Computed values

Crystal; Case; Method; Remark; Result
zero-bias MIM junction of FE Hf0.5Zr0.5O2(111) (Pca2_1) with Ru(0001) on both sides; 6 cation planes thick, ordered alloy, hcp Ru strained to fit the film, abrupt single-domain model, polarization counted from cubic fluorite, with Sc in place of all the outermost cations and 1/2 O removed for each outermost cation at its top interface, polarized toward the top interface; r2SCAN+rVV10; not checked against measurements; out-of-plane electric field E_z inside the film (negative if antiparallel to P) 2.2 MV/cm
zero-bias MIM junction of FE Hf0.5Zr0.5O2(001) (Pca2_1) with W(110) on both sides; 8 cation planes thick, ordered alloy, bcc W strained to fit the film, abrupt single-domain model, polarization counted from cubic fluorite, with Mo in place of all the outermost cations and 1 O added for each outermost cation at its top interface, polarized away from the top interface; TASK on r2SCAN+rVV10 geometries; "not checked against measurements; sensitive to spin"; out-of-plane electric field E_z inside the film (negative if antiparallel to P) -1.3 MV/cm
zero-bias junction of w-Al0.67Sc0.33N(0001) with Ti-terminated TiN(111) on both sides; 8 cation planes thick, ordered alloy with zigzag chains of the rarer cation, rock-salt TiN strained to fit the film, single domain, with Si in place of all the outermost cations at its top interface, polarized toward the top interface; LDA on r2SCAN+rVV10 geometries; "not checked against measurements; the electrode is strained by up to 5.6%"; out-of-plane electric field E_z inside the film (negative if antiparallel to P) 6.2 MV/cm
a shorted capacitor of tetragonal (P4mm) PbZr0.5Ti0.5O3 (001) between Ir(001) electrodes; 16 cation planes thick, ending in (Zr,Ti)O2 below and PbO above, ordered alloy, fcc Ir strained to fit the film, abrupt single-domain model, polarized toward the top interface; r2SCAN+rVV10; not checked against measurements; out-of-plane electric field E_z inside the film (negative if antiparallel to P) 0.7 MV/cm
a shorted capacitor of tetragonal (P4mm) KNbO3 (001) between TiN(001) electrodes; 16 cation planes thick, ending in NbO2 below and KO above, rock-salt TiN strained to fit the film, started as one domain, polarized toward the top interface, polarity named as it started; PBEsol on r2SCAN+rVV10 geometries; "not checked against measurements; the electrode is strained by up to 6.0%; the film split into two opposed domains, so its polarization and field are only means; carriers spilled into the film in r2SCAN+rVV10, so barriers and fields reflect a pinned band edge, not the interface; rough, as the potential in the film isn't linear"; out-of-plane electric field E_z inside the film (negative if antiparallel to P) -1.0 MV/cm
short-circuited capacitor of (001)-oriented monoclinic HfO2 (space group P21/c) with (0001)-oriented ruthenium electrodes; 8 cation planes thick, clamped to the polar phase's lattice, twofold axis a along the polar phase's long axis, hcp Ru strained to fit the film, abrupt single-domain model; LDA on r2SCAN+rVV10 geometries; "not checked against measurements; the electrode is strained by up to 6.4%"; out-of-plane E-field magnitude inside the film 0.0 MV/cm
a shorted capacitor of polar (Pca21) Hf0.5Zr0.5O2 (001) between Ti(0001) electrodes; 8 cation planes thick, ordered alloy, hcp Ti strained to fit the film, abrupt single-domain model, polarization counted from cubic fluorite; r2SCAN+rVV10; "not checked against measurements; the film became distorted at an interface"; out-of-plane electric field E_z inside the film (negative if antiparallel to P) -2.8 MV/cm
shorted FeCAP made of (001)-oriented Pca21 Hf0.5Zr0.5O2 and (100)-oriented, oxygen-terminated RuO2 electrodes; 8 cation planes thick, ordered alloy, rutile RuO2 strained to fit the film, abrupt single-domain model, polarization counted from cubic fluorite, with 1/2 O removed and 1/2 N added for each outermost cation at its top interface, polarized toward the top interface; LDA on r2SCAN+rVV10 geometries; "not checked against measurements; an electrode reconstructed; the film became distorted at an interface"; out-of-plane electric field E_z inside the film (negative if antiparallel to P) -9.4 MV/cm
WZ Al0.67Sc0.33N(0001) between (0001)-oriented ruthenium plates with no voltage across them; 8 cation planes thick, ordered alloy with zigzag chains of the rarer cation, hcp Ru strained to fit the film, abrupt single-domain model, with 2/3 N added for each outermost cation at its top interface, polarized toward the top interface; TASK on r2SCAN+rVV10 geometries; not checked against measurements; out-of-plane electric field E_z inside the film (negative if antiparallel to P) 4.1 MV/cm
Pca21 Hf0.5Zr0.5O2(001) capacitor with LaO-terminated LaNiO3(001) electrodes under short-circuit boundary conditions; 8 cation planes thick, ordered alloy, cubic perovskite LaNiO3 strained to fit the film, abrupt single-domain model, polarization counted from cubic fluorite; r2SCAN+rVV10; "not checked against measurements; the electrode is strained by up to 6.2%; an electrode reconstructed"; out-of-plane electric field E_z inside the film (negative if antiparallel to P) -2.1 MV/cm
shorted FeCAP made of (001)-oriented Pca21 Hf0.5Zr0.5O2 and (111)-oriented, titanium-terminated TiN electrodes; 8 cation layers, ordered alloy, rock-salt TiN pseudomorphic to the film, abrupt, single domain, P = 0 for cubic fluorite, electrode metal of the first plane at the top interface substituted by Nb, P pointing at the top interface; LDA on r2SCAN+rVV10 geometries; not checked against measurements; out-of-plane electric field E_z inside the film (negative if antiparallel to P) 4.3 MV/cm
a shorted capacitor of polar (Pca21) HfO2 (001) between Mo(110) electrodes; 8 cation planes thick, bcc Mo strained to fit the film, abrupt single-domain model, polarization counted from cubic fluorite, with 1/2 N added for each outermost cation at its top interface, polarized toward the top interface; LDA on r2SCAN+rVV10 geometries; not checked against measurements; out-of-plane electric field E_z inside the film (negative if antiparallel to P) -0.1 MV/cm
zero-bias junction of w-Ga0.67Sc0.33N(0001) with Al-terminated NiAl(001) on both sides; 8-cation-layer monodomain film, minority cations ordered in zigzag chains, sharp interfaces, CsCl-structure NiAl electrodes strained to the film lattice; RPBE on r2SCAN+rVV10 geometries; not checked against measurements; out-of-plane electric field E_z inside the film (negative if antiparallel to P) 5.2 MV/cm
a shorted capacitor of polar (Pca21) Hf0.5Zr0.5O2 (001) between Si-ended CoSi2(001) electrodes; 8 cation planes thick, ordered alloy, fluorite-type CoSi2 strained to fit the film, abrupt single-domain model, polarization counted from cubic fluorite, with 1/2 F added for each outermost cation at its top interface, polarized toward the top interface; r2SCAN+rVV10; "not checked against measurements; the electrode is strained by up to 5.1%"; out-of-plane electric field E_z inside the film (negative if antiparallel to P) -0.1 MV/cm
wurtzite Ga0.67Sc0.33N(0001) capacitor with short-circuited Pd(111) electrodes; 8 cation layers, ordered zigzag chains of the minority cation, mismatch taken up by straining the fcc Pd, abrupt interfaces, no domain walls; RPBE on r2SCAN+rVV10 geometries; not checked against measurements; out-of-plane electric field E_z inside the film (negative if antiparallel to P) -0.9 MV/cm
a shorted capacitor of polar (Pca21) Hf0.5Zr0.5O2 (001) between Si-ended MoSi2(001) electrodes; 8 cation planes thick, ordered alloy, tetragonal MoSi2 strained to fit the film, abrupt single-domain model, polarization counted from cubic fluorite; TASK on r2SCAN+rVV10 geometries; not checked against measurements; out-of-plane electric field E_z inside the film (negative if antiparallel to P) 6.1 MV/cm
tetragonal P4mm PbZr0.5Ti0.5O3(001) slab between two Ni-terminated NiAl(001) contacts held at the same potential; 17 cation planes thick, ending in PbO, ordered alloy, CsCl-type NiAl strained to fit the film, abrupt single-domain model; LDA on r2SCAN+rVV10 geometries; not checked against measurements; out-of-plane electric field E_z inside the film (negative if antiparallel to P) -2.1 MV/cm
tetragonal P4mm BaTiO3 (001) grown on a SrO-terminated SrRuO3(001) bottom electrode and capped with an Ir(001) top electrode, in short circuit; 17 cation planes, TiO2-terminated, cubic perovskite SrRuO3 and fcc Ir electrodes strained to the film, abrupt single-domain model, P down, away from the top interface; RPBE on r2SCAN+rVV10 geometries; "not checked against measurements; sensitive to spin; a band edge is near the Fermi level in r2SCAN+rVV10, so carriers may spill into the film"; out-of-plane electric field E_z inside the film (negative if antiparallel to P) -0.9 MV/cm
zero-bias junction of w-Ga0.67Sc0.33N(0001) with Ru-terminated RuAl(001) on both sides; 8 cation planes thick, ordered alloy with zigzag chains of the rarer cation, CsCl-type RuAl strained to fit the film, single domain; RPBE on r2SCAN+rVV10 geometries; "not checked against measurements; an interface reacted"; out-of-plane electric field E_z inside the film (negative if antiparallel to P) -2.9 MV/cm
zero-bias MIM junction of FE Hf0.5Zr0.5O2(001) (Pca2_1) with Mo(110) on both sides; thickness 8 cation layers, ordered alloy, bcc-Mo strained to the film's in-plane lattice, single domain, abrupt interfaces, cubic fluorite as the polarization reference, top interface enriched by 1/2 N per outermost cation, polarization pointing up; TASK on r2SCAN+rVV10 geometries; not checked against measurements; out-of-plane electric field E_z inside the film (negative if antiparallel to P) 0.8 MV/cm
zero-bias MIM junction of FE ZrO2(111) (Pca2_1) with Ru(0001) on both sides; thickness 8 cation layers, hcp-Ru strained to the film's in-plane lattice, single domain, abrupt interfaces, cubic fluorite as the polarization reference; PBEsol on r2SCAN+rVV10 geometries; not checked against measurements; out-of-plane electric field E_z inside the film (negative if antiparallel to P) 1.1 MV/cm
slab of Pca2_1 Hf0.5Zr0.5O2(111) in contact on both sides with the (111) surface of short-circuited platinum electrodes; 6 cation planes thick, ordered alloy, fcc Pt strained to fit the film, abrupt single-domain model, polarization counted from cubic fluorite, with 1/2 O added and 1/2 H added for each outermost cation at its top interface, polarized away from the top interface; TASK on r2SCAN+rVV10 geometries; "not checked against measurements; an electrode reconstructed"; out-of-plane electric field E_z inside the film (negative if antiparallel to P) -4.5 MV/cm
a shorted capacitor of wurtzite Al0.86B0.14N (0001) between WSi2(110) electrodes; 8 cation planes thick, ordered alloy with zigzag chains of the rarer cation, tetragonal WSi2 strained to fit the film, single domain; TASK on r2SCAN+rVV10 geometries; "not checked against measurements; an interface reacted"; out-of-plane electric field E_z inside the film (negative if antiparallel to P) -3.3 MV/cm
tetragonal P4mm PbTiO3(001) ferroelectric capacitor with Ir(001) electrodes under short-circuit boundary conditions; TiO2-terminated bottom, PbO-terminated top, 16 cation monolayers, fcc Ir electrodes strained to match the film, abrupt single-domain supercell, polarization pointing toward the top electrode; r2SCAN+rVV10; not checked against measurements; out-of-plane electric field E_z inside the film (negative if antiparallel to P) 0.8 MV/cm